{"compound": "Ba₂AuN₂", "space_group": "C2/c", "method": "r²SCAN", "volume per atom [A^3/atom]": 25}
{"compound": "BaGa₂Al₂", "space_group": "I4/mmm", "method": "r²SCAN", "plasma frequency ω_p [eV]": 4.84, "v_F,rms [×10⁵ m/s]": 8.20, "interconnect figure of merit ρλ [×10⁻¹⁶ Ω m²]": 18.5, "min. plasma freq. [eV]": 3.46, "ω_p,max [eV]": 5.40, "resistivity scaling figure of merit ρλ for the best axis [×10⁻¹⁶ Ω m²]": 15.5}
{"compound": "NiRhCu6", "space_group": "P4/mmm", "method": "r²SCAN", "product of resistivity and electron mean free path along the least favourable axis [×10⁻¹⁶ Ω m²]": 8.78}
{"compound": "cubic Laves phase LaAl₂", "space_group": "Fd-3m", "method": "r²SCAN", "λ_dip (reflectance) [nm]": 630, "reflectance at the dip [%]": 57}